hydrolysis of the In–P bond in the InP cluster model In(OH)2(H2O)-PH2 by H2O in aqueous solution, +4 explicit H2O, pure H2O, hydrolysis / r2SCAN-D4/SMD//B3LYP-D4 (remark: this method missed its lab check; includes the metal's uptake of water; the metal may hold too few waters) / ΔG of the reactant complex vs. separated reactants (25 °C) -21.6 kJ/mol / ΔG of INT relative to isolated reactants at 25 °C (bond uncleaved, no new non-water ligand on the metal) 13.1 kJ/mol
NH2/NH-terminated amorphous Si3N4 (4.3 NH2/nm², 4.3 NH/nm²), gain peak (mostly the antisymmetric C-H stretch of CH3 bonded to Si) in the infrared difference spectrum (after less before, reacting groups only, field normal to the surface, 20 cm-1 line width) of the step N-H* + SiMe3(NMe2) → N-SiMe3* + HNMe2, cell covering 1.2 square nanometres / r2SCAN+rVV10 (remark: such values missed their lab check in r2SCAN+rVV10; one small patch, and a learned potential made the glass; the product may have lower forms) / band position (harmonic approximation) 3077 cm-1
monoclinic HfO2 (P21/c), C on O's site next to Si on Hf's site, on the O site with 3 Hf neighbours at a mean 2.08 Å, net spin 1 μB at charge +3 and 0 μB at charge +2 / DFT-HSE06 (remark: it has rearranged away from the named sites; the host also self-traps holes; such values missed their lab check) / emission FWHM at 0 K for hole capture in charge state +2 0.61 eV
H/Ge(001)-(2×1), H-covered everywhere but the reaction site, reaction SiH2Cl* + H* → SiH2* + HCl(g) (elimination from an adsorbed fragment; the group's Cl leaves with the other site's H) at the two atoms of one dimer (Ge-SiH2Cl and Ge-H), cell cross-section 2.56 nm² parallel to the surface / HSE06-D3(BJ)//r2SCAN+rVV10 (remark: not checked against measurements) / reaction energy to separated products at the most favourable site found 2.04 eV
galena (PbS), Bi-for-S substitution (BiS) / DFT-HSE06 (remark: a charge may not be stable; a further charge may be stable; this method missed its lab check) / highest stable charge state 3 e / lowest stable charge state -1 e
amorphous gallium zinc oxide with an atomic Ga:Zn ratio of 1:2, Zn atom (bonded to 3 O and 1 H; to 4 O without the defect; 1.66 Å from the defect) at interstitial H (charge -1; as H on metal; nearest metals Zn at 1.6 Å, Zn at 1.7 Å, Zn at 2.3 Å, Zn at 2.5 Å and Ga at 2.9 Å) / LAK on r2SCAN geometries (remark: such values missed their lab check; a learned potential made the glass; usually not the lowest form at this charge) / C_Q(⁶⁷Zn) -30.0 MHz
4H-SiC(0001), with one OH on each top Si atom, band of the O-H stretch of hydrogen-bonded OH bonded to Si (the 3rd highest in wavenumber of 3 such; one mode per cell) at the reacting site after the step O-H* + HfCl4 → O-HfCl3* + HCl, 1.0 nm² cell / DFT-PBEsol (remark: an idealized termination; the product may have lower forms) / bond length averaged over the stretching bonds 0.998 angstrom
amorphous indium zinc oxide with an atomic In:Zn ratio of 1:2, In atom (bonded to 7 O; to 6 O without the defect; 3.10 Å from the defect) at an O vacancy holding two H (charge +2; as one H on metal and a hydroxyl; the missing O was bonded to 1 In and 3 Zn; nearest metals Zn at 1.9 Å, Zn at 2.0 Å, In at 2.2 Å, Zn at 2.2 Å and Zn at 2.8 Å) / HSE06 on r2SCAN geometries (remark: such values missed their lab check, which had only other elements; a learned potential made the glass) / C_Q(¹¹⁵In) -189 MHz